DFT results

third intermediate in the aqueous cleavage of the Si-N bond of SiH(NH2)2-NHSiH3 (a cluster model of hydrogen-rich nitride or polysilazane) by HF, 3 further explicit waters, etchant at 1 mol/L, associative path; at this point: adduct / B3LYP-D4/C-PCM / Si-N bond distance (bond to the leaving group): 1.829 angstrom
coincidence interface of Ir(111) with Ta-terminated WC-type TaN(0001), surface cell ratio 16:13, misorientation 13.9°, ε1 = 2.7% and ε2 = 2.7% in TaN / r²SCAN+rVV10 (remark: the same calculation in r2SCAN missed its lab check; an idealized interface) / adhesion work: 6.84 J/m²
dried amorphous SiO2, with strained, exposed Si and 1.4 free OH per nm², C atom (bonded to N and 2 C; C-N 1.37 Å, C-C 1.39 to 1.40 Å) of intact adsorbed benzotriazole, coverage 0.69 per nm² / HSE06 ΔSCF on r²SCAN+rVV10 geometries (remark: its lab check passed, but had no case like this; one small patch, and a learned potential made the glass; the surface is metastable, as it has a lower form) / C 1s binding energy (referenced to the vacuum level of the adsorbate-free surface, calibrated to one measured line): 293.24 eV
aqueous cleavage of the Si-N bond of Si(NH2)3-N(SiH3)2 (a cluster model of silicon nitride) by NH2OH (by its O), 3 extra explicit H2O, [etchant] = 1 M, associative pathway / r²SCAN-D4/SMD//B3LYP-D4 (remark: this method missed its lab check; the change with temperature is unreliable; ωB97M-V's Si-N barriers are far below those from measured etch rates) / log10 k (Eyring, per bond, k in s⁻¹, 80 °C, 1 M etchant): 2.5
amorphous Al2O3 film surface with an areal OH density of 7.2/nm², MoO2Cl2 adsorbed on a full inhibitor layer of butyl(dimethylamino)dimethylsilane (bound by SiMe2(nBu)(NMe2) + H* → SiC6H15* + C2H7N; 2.7 per nm²), less one molecule per cell,, surface cell area 1.11 nm², p = 10 Pa / transition-state theory on ωB97M-V//r²SCAN+rVV10 (remark: not checked against measurements; one patch of a glass that a learned potential made; the reference layer relaxed to a lower form; the slab has a lower form; with estimated vibrations) / log10 of the equilibrium fractional coverage by the intact molecule at 400 °C, ignoring reactions: -6.2
cyclo[C(CH2CH3)(SiCl)CHCHCHCH] on Si-terminated IrSi(011) (axes b < a < c) / rev-vdW-DF2 (remark: this method missed its lab check) / formation energy relative to CH4(g), SiH4(g), HCl(g) and H2(g): 3.73 eV
gaseous BMe(OH)⁻, anion of: hydroxo(methyl)boron / ωB97M-V//ωB97X-D3(BJ) / multiplicity of the most stable spin state: 1
low-density amorphous InGaZnO4 (5.53 g/cm³), O atom (bonded to 2 In and 1 Ga; 2.03 Å from the defect) at interstitial H (charge -1; as a hydroxyl; nearest metals In at 2.6 Å, Ga at 2.6 Å, Ga at 3.1 Å, In at 3.3 Å and Ga at 3.4 Å) / LAK on r²SCAN geometries (remark: such values missed their lab check; a learned potential made the glass; metals trap two of the electrons, and in HSE06 such forms are almost never as stable as charge +1) / ¹⁷O quadrupolar coupling constant C_Q: -3.03 MHz
clean (100) face of TiN versus amorphous Si3N4 carrying 4.3 NH2 and 4.3 NH groups per square nanometer, initial uptake of RuO4 after the inhibitor trimethoxy(propyl)silane (100 Pa; a layer with a one-molecule gap in each cell wherever it stays), 10 Pa precursor partial pressure / transition-state theory on rev-vdW-DF2//r²SCAN+rVV10 (no better than guessing on published processes) (remark: this method missed its lab check on sticking probabilities; first steps on ideal surfaces, not a film's selectivity; one patch of a glass that a learned potential made; the slab has a lower form; this approach missed its lab check on selectivity) / base-10 logarithm of the TiN(100)-to-Si3N4 uptake rate ratio at 150 °C: 9.5 / base-10 logarithm of the TiN(100)-to-Si3N4 uptake rate ratio at 250 °C: 9.0
InSb [F-43m, no. 216], anti-phase boundary on the (110) plane, 30 Å between successive planar defects, 2% biaxial in-plane compression, following lateral sliding out of the ideal configuration / HSE06 on r²SCAN geometries (remark: not checked against measurements; the cell has little or no gap) / computed bandgap narrowing: 0.094 eV / valence-band offset relative to the perfect crystal (positive when the edge is higher): 0.053 eV / conduction band offset relative to the perfect crystal (positive upward): -0.041 eV / computed Eg without the fault: 0.320 eV
a Si vacancy near the interface of SiO2 on Si0.75Ge0.25(001) strained to Si, 8.9 Å into the Si0.75Ge0.25 from interface 2, at a site bonded to 1 Ge + 3 Si / HISS (remark: one site in one model; a nearby site is lower; a lower state of another sort isn't counted; not converged with the cell's size; the same calculation in HSE06 missed its lab check) / effective correlation energy U for defect charge q = 0: 0.51 eV / effective correlation energy U for defect charge q = -1: 0.23 eV
single Mo atom on freestanding graphene containing a 21.8° tilt grain boundary composed of 5-7 rings / r²SCAN+rVV10 (remark: this method missed its lab check) / binding energy at the most stable site, relative to the free atom (positive = bound): 0.64 eV / energy of the transition state for crossing the sheet, with the free atom as zero: 4.05 eV / formation energy at the most stable site, referenced to bulk Mo: 5.36 eV / energy at the through-sheet saddle point with respect to bulk molybdenum: 10.04 eV / energy change from an adatom on the pristine sheet to the most stable site: -0.34 eV / saddle-point energy for permeation through the sheet, relative to an adatom on the pristine sheet: 4.35 eV
ZnO [P63mc, no. 186], As substituting for O at a prismatic stacking fault (PSF) on (11-20), fault vector 1/2[1-101], defect charge q = -1 / r2SCAN (remark: not checked against measurements) / segregation energy at the site closest to the fault plane (negative = bound): -0.459 eV
reaction SiOCH(CH2N(CH3)2)(CH3)* → dmap* + Si* on Cu(111), dmap: 1-dimethylamino-2-propoxide / RPBE//rev-vdW-DF2 / forward activation barrier from the adsorbed reactant: 1.57 eV
an adlayer of OH on Al-terminated Al3Ti(110), 1.4 nm² cell / optB88-vdW//rev-vdW-DF2 (remark: not checked against measurements; lies above a mixture of thinner and denser layers in rev-vdW-DF2) / average formation energy per adsorbate at a coverage of 2.1 nm⁻², relative to gas-phase H2O and H2: -1.41 eV / average formation energy per adsorbate at a coverage of 4.3 nm⁻², relative to gas-phase H2O and H2: -1.41 eV
gaseous Mo(CO)5(PMe3), name: pentacarbonyl(trimethylphosphine)molybdenum / binary-encounter-Bethe (BEB) theory on Hartree-Fock orbitals with an ωB97M-V threshold (remark: not checked against measurements; Hartree-Fock's electronic state may differ from DFT's) / maximum total EI cross section: 29.8 Å² / peak position of the electron-impact ionization cross section: 82 eV